At the LC-ωPBE-D3(BJ)/SMD//B3LYP-D4 level, the aqueous cleavage of the Si-O bond of Si(OH)2-O in the ring Si(OH)2O(Si(OH)2O)2 (a cluster model of strained SiO2) by HF2⁻ (3 added explicit waters, c(etchant) = 1 mol/L, along the associative path) (remark: this method missed its lab check) shows a Gibbs energy of activation at 25 °C taken as the largest increase from the reactants or any preceding minimum of 49.2 kJ mol⁻¹ and a log10 of the Eyring rate constant per bond (s⁻¹) at 25 °C and 1 M etchant of 4.2.